DFT results

At the r²SCAN level, RhPdBi4 (P4/mmm) shows an atomic volume of 25 Å^3/atom.

According to r²SCAN, YCoC2 (Cc) has an E_f of -0.4 eV per atom.